Task: estimate the PBEsol ΔSCF on r2SCAN+rVV10 geometries result for a Cl atom (in Cl5W; bonded to W; one of 3 alike) of reacted WCl6 (split into Cl5OW (with O from the slab, on Al) and Cl (on Al)) on bare (0001) surface of α-Al2O3 (coverage 0.73 × 10¹⁴ cm⁻²) (remark: not checked against measurements; other products may be lower; less sure, as electrons probably drifted into a level that the hole pulls down).
Answer: Cl 2p3/2 binding energy shift relative to Cl bonded to W in gas-phase WCl6 -1.09 eV

Task: estimate the DFT (r2SCAN) result for Mg on Ti's site in amorphous Ti42C17N41 (mean over sites) (remark: not checked against measurements; a learned potential made the glass; only 2 sites gave a value; sites were chosen for an easy hop of the host's atom).
Answer: attractive interaction energy with a neighbouring Ti vacancy (negative if repulsive) 0.36 eV and difference in vacancy-mediated diffusion activation energy from Ti self-diffusion, taken as barrier difference less vacancy binding energy -1.47 eV

Task: estimate the optB88-vdW//rev-vdW-DF2 result for the reaction Sc(Me-amd)3(g) + SiHCl3(g) → ScSi(s) + 4 C2H2(g) + 4 HCN(g) + 13/2 H2(g) + N2(g) + 3 HCl(g) (Me-amd: N,N'-dimethylacetamidinate) (remark: this method missed its lab check, putting depositions too far uphill).
Answer: ΔE_elec of reaction 22.85 eV, reaction free energy at 200 °C with each gas at 1 bar 9.42 eV, reaction free energy at 300 °C with each gas at 1 bar 7.11 eV and reaction free energy at 400 °C with each gas at 1 bar 4.78 eV

Q: What does DFT (PBEsol) give for rs-AlN with 12.5 cation% Mg and 12.5 cation% Ge (stress-free, Al36Mg6Ge6N48 SQS supercell, one configuration) (remark: the same calculation in r2SCAN+rVV10 missed its lab check)?
A: The E − E_wz is 233.6 meV per formula unit.

Q: What does r2SCAN+rVV10 give for a free-standing 5-cation-layer film of hexagonal P-3m1 La2O3 with (10-10) faces (indices in the a, b, c = 3.9, 3.9, 6.1 Å setting, adsorbate-free) (remark: not checked against measurements)?
A: The cation layer 1 effective coordination number (layers numbered from the higher-vacuum-level side) is 4.6, the cation layer 2 effective coordination number (layers numbered from the higher-vacuum-level side) is 6.0, the cation layer 3 effective coordination number (layers numbered from the higher-vacuum-level side) is 5.7, the cation layer 4 effective coordination number (layers numbered from the higher-vacuum-level side) is 6.0 and the cation layer 5 effective coordination number (layers numbered from the higher-vacuum-level side) is 4.6.

Task: estimate the LAK on r2SCAN geometries result for a Ga atom (bonded to 5 O; 3.01 Å from the defect) at interstitial H (charge -1; as a hydroxyl; nearest metals In at 2.6 Å, Zn at 2.6 Å, In at 2.7 Å, Ga at 2.8 Å and Ga at 3.0 Å) in amorphous phase of In-Ga-Zn-O with 3:2:1 cation stoichiometry (remark: such values missed their lab check; a learned potential made the glass; it may ionize in a larger cell; metals trap two of the electrons, and in HSE06 such forms are almost never as stable as charge +1).
Answer: NQCC C_Q for Ga-71 -25.8 MHz

Task: estimate the r2SCAN+rVV10 result for the etch step CF3I(g) → CF3 (near the surface, with no covalent bond to it) + I (on 2 Ni) (CF3I breaking its C-I bond) on bare NiO(100) (1.38 nm² cell) (remark: not checked against measurements; a structure isn't fully relaxed; no Hubbard U; the product is barely a minimum).
Answer: barrier height for the reverse reaction 0.01 eV

Task: estimate the PBEsol on HSE06 geometries result for Nb on Zr's site next to interstitial H in monoclinic ZrO2 (space group P21/c) (charge +1, spin 1/2, about C1 symmetry, nucleus: Nb with 7 O at 2.05 to 2.21 Å and 1 H at 2.34 Å, part of the defect and with the most spin).
Answer: site spin magnetisation (Voronoi-cell integration) 0.656 electrons